Calculated properties

Q: What does HSE06 (partly with r2SCAN force constants) + T-matrix and Boltzmann transport give for a Ta_Ga center in zincblende gallium arsenide (F-43m) (charge state +1, 1 unpaired electron, free-carrier scattering neglected, defect concentration 1 × 10²⁰ cm⁻³) (remark: the same calculation in r2SCAN missed its lab check on dopants that give free carriers; the defect's scattering is probably a little low; leaves out scattering by the defect's spin or reorientation; from a small supercell, whose images affect the defect strongly; rough, as its distortion may be an artifact of one k-point; the force constants are rough)?
A: The mean phonon-defect scattering rate (0.5 THz) is 0.11 ns⁻¹, the mean phonon-defect scattering rate (1 THz) is 2.7 ns⁻¹, the mean phonon-defect scattering rate (1.5 THz) is 42 ns⁻¹, the mean phonon-defect scattering rate (2 THz) is 110 ns⁻¹, the mean phonon-defect scattering rate (3 THz) is 48 ns⁻¹ and the mean phonon-defect scattering rate (4 THz) is 17 ns⁻¹.

Task: estimate the r2SCAN+rVV10 result for one H2O molecule in non-crystalline LaAlO3 (min.-energy site, 1 cell, d(center–nearest atom) = 2.41 Å in pristine glass, min. contact d(H···O) = 1.53 Å) (remark: not checked against measurements; a learned potential made the glass; for the intact gas, which may also react with the glass).
Answer: solution energy (from the free gas, negative if bound) -1.14 eV and zero-point correction to the solution energy 0.10 eV